According to PBEsol on HSE06 geometries, the (O_i + N_Si) complex in silicon (Si) (charge 0, spin 1/2, about C1 symmetry, nucleus: Si with 4 Si at 2.35 to 2.36 Å, 3.73 Å from the atom with the most spin) (remark: the isotropic part lacks core polarization) has a Fermi-contact hyperfine coupling a for silicon-29 of -28.2 MHz and an anisotropic ²⁹Si hyperfine constant b (A∥ = a + 2b) of -3.67 MHz.